crystal; case; method; remark; result
reaction of the OH⁻ anion with SiF3–OSi(OH)3 (model compound for SiO2) that cleaves the Si–O linkage in water; 4 additional H2O treated explicitly, etchant at 1 mol dm⁻³, associative route as a second alternative to the lowest found; LC-ωPBE-D3(BJ)/SMD//B3LYP-D4; this method missed its lab check; Δ‡G at 25 °C (greatest increase from the reactants or any preceding local minimum) 59.3 kJ/mol
the aqueous cleavage of the Si-N bond of Si(NHSiH3)2(NH2)-NH2 (a cluster model of silicon nitride) by H3PO4; 3 further explicit waters, etchant at 1 mol/L, an alternative to the lowest path found, associative path; PBE0-D3(BJ)/SMD//B3LYP-D4; "this method missed its lab check; ωB97M-V's Si-N barriers are far below those from measured etch rates"; Δ‡G at 25 °C (greatest increase from the reactants or any preceding local minimum) 27.7 kJ/mol
oxidation of the Si–H bond in the silicon cluster model SiH2(SiH3)–H by peracetic acid in water; with 3 more explicit water molecules and 1 mol dm⁻³ etchant, oxidation in more than one step, not the most favourable route found; PBE0-D3(BJ)/SMD//B3LYP-D4; this method missed its lab check; Δ‡G at 25 °C (greatest increase from the reactants or any preceding local minimum) 126.7 kJ/mol
the aqueous cleavage of the Si-Si bond of Si(OH)2-Si on an edge of a ten-atom cage cut from silicon and capped with H, as on a (100) face (a cluster model of silicon) by acid hydrolysis with H3O⁺; 3 further explicit waters, etchant at 1 mol/L, direct path with no adduct; r2SCAN-D4/SMD//B3LYP-D4; "this method missed its lab check; probably too high, as the hydronium must stay beside the bond"; "Δ‡G at 25 °C (greatest increase from the reactants or any preceding local minimum) 115.9 kJ/mol; log10 of the Eyring rate constant per bond (s⁻¹) at 25 °C and 1 M etchant -7.5"
the aqueous cleavage of the W-O bond of WO2(OH)-OWO2OH (a cluster model of WO3) by HF2⁻; 4 further explicit waters, etchant at 1 mol/L, a path on which the metal first binds the new group; PBE0-D3(BJ)/SMD//B3LYP-D4; "this method missed its lab check; the metal has fewer neighbors than in many solids, so may react far more easily than its film; the metal may hold too few waters; ωB97M-V's barriers on metals are below measured ones; forms with a further bridge, which can be much lower, were left out"; "Δ‡G at 25 °C (greatest increase from the reactants or any preceding local minimum) 43.7 kJ/mol; log10 of the Eyring rate constant per bond (s⁻¹) at 25 °C and 1 M etchant 5.1"
the aqueous cleavage of the Si-Ge bond of Si(GeH3)(OH)2-GeH3 (a cluster model of SiGe) by OH⁻; no further explicit waters, etchant at 1 mol/L, associative path; r2SCAN-D4/SMD//B3LYP-D4; "this method missed its lab check; with so few waters the barrier may be far off; ωB97M-V's barriers for Ge and SiGe are far above those from measured etch rates"; "Δ‡G at 25 °C (greatest increase from the reactants or any preceding local minimum) 58.9 kJ/mol; log10 of the Eyring rate constant per bond (s⁻¹) at 25 °C and 1 M etchant 2.5"
aqueous-phase oxidation of GeH(SiH3)(OH)-SiH3 (a model cluster for SiGe) with H2SO5 at the Ge-Si bond; one-step oxidation by 1 molar preassociated etchant with 3 added explicit waters; PBE0-D3(BJ)/SMD//B3LYP-D4; "this method missed its lab check; ωB97M-V's barriers for Ge and SiGe are far above those from measured etch rates"; "Δ‡G at 25 °C (greatest increase from the reactants or any preceding local minimum) 73.2 kJ/mol; log10(k_Eyring/s⁻¹) per bond at 25 °C with 1 mol/L pre-associated etchant 0.0"
the aqueous cleavage of the Si-O bond of Si(OH)2F-OSiH3 (a cluster model of SiO2) by F⁻; 6 further explicit waters, etchant at 1 mol/L, associative path; LC-ωPBE-D3(BJ)/SMD//B3LYP-D4; this method missed its lab check; "Δ‡G at 25 °C (greatest increase from the reactants or any preceding local minimum) 65.3 kJ/mol; log10 of the Eyring rate constant per bond (s⁻¹) at 25 °C and 1 M etchant 1.4"
hydrolytic Ge–O scission in aqueous acid (H3O⁺) of the Ge(OH)3-OSiH3 cluster representing the oxide of SiGe; no additional explicit H2O molecules, 1 mol/L etchant, associative route; PBE0-D3(BJ)/SMD//B3LYP-D4; "this method missed its lab check; with so few waters the barrier may be far off"; "Δ‡G at 25 °C (greatest increase from the reactants or any preceding local minimum) 62.7 kJ/mol; log10 of the Eyring rate constant per bond (s⁻¹) at 25 °C and 1 M etchant 1.8"
aqueous cleavage of the Zn-O bond of Zn(OH)(H2O)2-OZn(OH)(H2O)2 (a cluster model of an oxide of In, Ga, Zn or Sn, such as IGZO or ITO) by HO2⁻ (keeping its O-O bond); 3 additional explicit waters, etchant concentration 1 mol/L, via initial coordination of the entering group to the metal; LC-ωPBE-D3(BJ)/SMD//B3LYP-D4; "this method missed its lab check; the metal has fewer neighbors than in many solids, so may react far more easily than its film; the metal may hold too few waters; ωB97M-V's barriers on metals are below measured ones; forms with a further bridge, which can be much lower, were left out"; "Δ‡G at 25 °C (greatest increase from the reactants or any preceding local minimum) 30.6 kJ/mol; log10 of the Eyring rate constant per bond (s⁻¹) at 25 °C and 1 M etchant 7.4"
oxidative attack of aqueous ClO⁻ on the Si–H bond of SiH3-H; 3 more waters included explicitly, 1 mol dm⁻³ etchant, oxidation proceeds stepwise; PBE0-D3(BJ)/SMD//B3LYP-D4; "this method missed its lab check; only the oxidant's O transfer was searched, and its Cl transfer may be much faster"; "Δ‡G at 25 °C (greatest increase from the reactants or any preceding local minimum) 75.2 kJ/mol; log10 of the Eyring rate constant per bond (s⁻¹) at 25 °C and 1 M etchant -0.4"
the aqueous cleavage of the Si-C bond of Si(OH)3-CH3 (a cluster model of a low-k organosilicate) by acid hydrolysis with H3O⁺; 6 further explicit waters, etchant at 1 mol/L, an alternative to the lowest path found, direct path with no adduct; ωB97M-V/SMD//B3LYP-D4; "this method missed its lab check; probably too high, as the hydronium must stay beside the bond"; Δ‡G at 25 °C (greatest increase from the reactants or any preceding local minimum) 177.6 kJ/mol
aqueous cleavage of the Si-O bond of Si(CF3)(OH)2-OSiH3 (a cluster model of a low-k film or a silane's monolayer) by OH⁻; 1 M etchant, 3 more waters treated explicitly, associative channel, distinct from the lowest-lying path found; r2SCAN-D4/SMD//B3LYP-D4; this method missed its lab check; Δ‡G at 25 °C (greatest increase from the reactants or any preceding local minimum) 48.6 kJ/mol
wet chemical oxidation of the Si-Ge bond in SiGe (cluster model SiF3-Ge(SiH3)3) by HO2⁻ in water; 3 more waters included explicitly, 1 mol dm⁻³ etchant, oxidation proceeds stepwise; PBE0-D3(BJ)/SMD//B3LYP-D4; "this method missed its lab check; ωB97M-V's barriers for Ge and SiGe are far above those from measured etch rates"; "Δ‡G at 25 °C (greatest increase from the reactants or any preceding local minimum) 23.8 kJ/mol; log10 of the Eyring rate constant per bond (s⁻¹) at 25 °C and 1 M etchant 8.6"
Al–N bond cleavage in Al(OH)2(H2O)-NH2 (a cluster model of AlN) by HF in aqueous solution; 3 additional explicit waters, etchant concentration 1 mol/L, via initial coordination of the entering group to the metal; ωB97M-V/SMD//B3LYP-D4; "this method missed its lab check; the metal has fewer neighbors than in many solids, so may react far more easily than its film; the metal may hold too few waters; ωB97M-V's barriers on metals are below measured ones"; "Δ‡G at 25 °C (greatest increase from the reactants or any preceding local minimum) 33.5 kJ/mol; log10 of the Eyring rate constant per bond (s⁻¹) at 25 °C and 1 M etchant 6.9"
the aqueous cleavage of the Si-O bond of Si(OH)2-O in the ring Si(OH)2O(SiH2O)4 (a cluster model of SiO2) by HF2⁻ with NH4⁺; 3 further explicit waters, etchant at 1 mol/L, its parts already together, associative path; PBE0-D3(BJ)/SMD//B3LYP-D4; this method missed its lab check; "Δ‡G at 25 °C (greatest increase from the reactants or any preceding local minimum) 45.7 kJ/mol; log10(k_Eyring/s⁻¹) per bond at 25 °C with 1 mol/L pre-associated etchant 4.8"
Sn–O bond cleavage in Sn(OH)3-OSn(OH)3 (a cluster model of SnO2) by H3PO4 in aqueous solution; 2 additional explicit waters, etchant concentration 1 mol/L, via initial coordination of the entering group to the metal; PBE0-D3(BJ)/SMD//B3LYP-D4; "this method missed its lab check; rough, as its top isn't a saddle; the metal has fewer neighbors than in many solids, so may react far more easily than its film; the metal may hold too few waters; ωB97M-V's barriers on metals are below measured ones; forms with a further bridge, which can be much lower, were left out"; "Δ‡G at 25 °C (greatest increase from the reactants or any preceding local minimum) 46.6 kJ/mol; log10 of the Eyring rate constant per bond (s⁻¹) at 25 °C and 1 M etchant 4.6"
Al–O bond cleavage in AlCl2(H2O)-OAl(OH)2(H2O) (a cluster model of Al2O3) by HCl in aqueous solution; pathway with the new ligand coordinating to the metal first, 3 additional explicit waters, preformed etchant complex at 1 mol/L; ωB97M-V/SMD//B3LYP-D4; "this method missed its lab check; the metal has fewer neighbors than in many solids, so may react far more easily than its film; the metal may hold too few waters; ωB97M-V's barriers on metals are below measured ones; forms with a further bridge, which can be much lower, were left out"; "Δ‡G at 25 °C (greatest increase from the reactants or any preceding local minimum) 61.0 kJ/mol; log10(k_Eyring/s⁻¹) per bond at 25 °C with 1 mol/L pre-associated etchant 2.1"
wet-etch reaction in which aqueous NH2O⁻ breaks the Ge-Ge bond of germanium modeled as a GeH(GeH3)(OH)-GeH3 cluster; with 3 extra explicit water molecules and 1 M etchant, via an associative route; LC-ωPBE-D3(BJ)/SMD//B3LYP-D4; "this method missed its lab check; ωB97M-V's barriers for Ge and SiGe are far above those from measured etch rates"; "Δ‡G at 25 °C (greatest increase from the reactants or any preceding local minimum) 82.2 kJ/mol; log10 of the Eyring rate constant per bond (s⁻¹) at 25 °C and 1 M etchant -1.6"
Si(OSiH3)(OH)2–OSiH3 + H2O (aqueous Si–O cleavage, SiO2 cluster model); 2 additional explicit water molecules, pure water, associative mechanism; ωB97M-V/SMD//B3LYP-D4; this method missed its lab check; "Δ‡G at 25 °C (greatest increase from the reactants or any preceding local minimum) 90.6 kJ/mol; lg(k/s⁻¹) per bond from Eyring theory in pure H2O at 25 °C -3.1"
OH⁻-induced Si–H bond rupture in Si(SiH3)3-H (a molecular model of silicon) in aqueous media; 1 explicit waters beyond the reactants, c(etchant) = 1 mol/L, associative; LC-ωPBE-D3(BJ)/SMD//B3LYP-D4; "this method missed its lab check; with so few waters the barrier may be far off"; "Δ‡G at 25 °C (greatest increase from the reactants or any preceding local minimum) 57.8 kJ/mol; log10 of the Eyring rate constant per bond (s⁻¹) at 25 °C and 1 M etchant 2.7"
the aqueous cleavage of the Si-C bond of SiF3-CH2SiH3 (a cluster model of SiC or SiCO) by OH⁻ with N(CH3)4⁺; 3 further explicit waters, etchant at 1 mol/L, its parts already together, associative path; ωB97M-V/C-PCM//B3LYP-D4; this method missed its lab check; "Δ‡G at 25 °C (greatest increase from the reactants or any preceding local minimum) 135.8 kJ/mol; log10(k_Eyring/s⁻¹) per bond at 25 °C with 1 mol/L pre-associated etchant -11.0"
oxidation of the Si-Si bond in the silicon cluster model SiF3-SiH2F by H2O2 in aqueous solution; with 3 more explicit water molecules and 1 mol dm⁻³ etchant, oxidation in more than one step, not the most favourable route found; LC-ωPBE-D3(BJ)/SMD//B3LYP-D4; this method missed its lab check; Δ‡G at 25 °C (greatest increase from the reactants or any preceding local minimum) 61.8 kJ/mol
joint attack of aqueous HF and H3O⁺ on cluster-modeled low-k organosilicate (Si(OSiH3)2(OH)-CH3) with Si-C bond rupture; associative alternative to the most favorable pathway found, 1 M etchant as a preformed complex, 3 added explicit waters; LC-ωPBE-D3(BJ)/SMD//B3LYP-D4; this method missed its lab check; Δ‡G at 25 °C (greatest increase from the reactants or any preceding local minimum) 174.7 kJ/mol
the aqueous cleavage of the Si-N bond of Si(NH2)2(OH)-NHSiH3 (a cluster model of silicon nitride) by water; no further explicit waters, etchant at 1 mol/L, associative path; PBE0-D3(BJ)/SMD//B3LYP-D4; "this method missed its lab check; probably overstates the barrier, as another protonated group would leave first; ωB97M-V's Si-N barriers are far below those from measured etch rates"; "Δ‡G at 25 °C (greatest increase from the reactants or any preceding local minimum) 90.8 kJ/mol; lg(k/s⁻¹) per bond from Eyring theory in pure H2O at 25 °C -3.1"
TaO(OH)2–OTaO(OH)2 + H2O (aqueous Ta–O cleavage, Ta2O5 cluster model); hydrolytic cleavage in neat water with 6 additional explicit waters; ωB97M-V/SMD//B3LYP-D4; "this method missed its lab check; the metal has fewer neighbors than in many solids, so may react far more easily than its film; the metal may hold too few waters; ωB97M-V's barriers on metals are below measured ones; forms with a further bridge, which can be much lower, were left out"; "Δ‡G at 25 °C (greatest increase from the reactants or any preceding local minimum) 67.9 kJ/mol; lg(k/s⁻¹) per bond from Eyring theory in pure H2O at 25 °C 0.9"
aqueous cleavage of the Si-O bond of Si-OH at a corner of the cube Si8O12, whose other corners bear H (a cluster model of SiO2) by H3PO4; 1 M etchant, 3 more waters treated explicitly, associative channel, distinct from the lowest-lying path found; ωB97M-V/C-PCM//B3LYP-D4; this method missed its lab check; Δ‡G at 25 °C (greatest increase from the reactants or any preceding local minimum) 83.3 kJ/mol
the aqueous cleavage of the B-O bond of BF2-OSi(OH)3 (a cluster model of borosilicate glass) by two HF; 3 further explicit waters, etchant at 1 mol/L, its parts already together, an alternative to the lowest path found, associative path; r2SCAN-D4/SMD//B3LYP-D4; "this method missed its lab check; rough, as a constrained structure stands in for a saddle"; Δ‡G at 25 °C (greatest increase from the reactants or any preceding local minimum) 85.5 kJ/mol
HF-induced Si-Cl cleavage in Si(SiH3)3-Cl (halogen-etched Si cluster model, aqueous); 1 explicit waters beyond the reactants, c(etchant) = 1 mol/L, associative; r2SCAN-D4/SMD//B3LYP-D4; this method missed its lab check; "Δ‡G at 25 °C (greatest increase from the reactants or any preceding local minimum) 45.6 kJ/mol; log10 of the Eyring rate constant per bond (s⁻¹) at 25 °C and 1 M etchant 4.8"
the aqueous cleavage of the Sn-O bond of Sn(OH)3-OGa(OH)2(H2O) (a cluster model of an oxide of In, Ga, Zn or Sn, such as IGZO or ITO) by H3PO4; 3 further explicit waters, etchant at 1 mol/L, a path on which the metal first binds the new group; ωB97M-V/SMD//B3LYP-D4; "this method missed its lab check; a lower path may exist; the metal has fewer neighbors than in many solids, so may react far more easily than its film; the metal may hold too few waters; ωB97M-V's barriers on metals are below measured ones; forms with a further bridge, which can be much lower, were left out"; "Δ‡G at 25 °C (greatest increase from the reactants or any preceding local minimum) 68.2 kJ/mol; log10 of the Eyring rate constant per bond (s⁻¹) at 25 °C and 1 M etchant 0.8"
aqueous cleavage of the Ge-Si bond of GeH2-Si on an edge of a ten-atom cage cut from silicon and capped with H, as on a (100) face, with Si elsewhere (a cluster model of SiGe) by OH⁻; reactants plus 3 explicit H2O, etchant conc. 1 M, direct non-adduct route; PBE0-D3(BJ)/SMD//B3LYP-D4; "this method missed its lab check; ωB97M-V's barriers for Ge and SiGe are far above those from measured etch rates"; "Δ‡G at 25 °C (greatest increase from the reactants or any preceding local minimum) 114.0 kJ/mol; log10 of the Eyring rate constant per bond (s⁻¹) at 25 °C and 1 M etchant -7.2"
H2O2-induced Ge–Si bond oxidation with F⁻ participation in aqueous medium for a cluster mimicking SiGe (Ge(SiH3)3-SiH3); 3 further explicit waters, etchant at 1 mol/L, its parts already together, a second alternative to the lowest path found, multistep oxidation; ωB97M-V/C-PCM//B3LYP-D4; "this method missed its lab check; ωB97M-V's barriers for Ge and SiGe are far above those from measured etch rates"; Δ‡G at 25 °C (greatest increase from the reactants or any preceding local minimum) 89.6 kJ/mol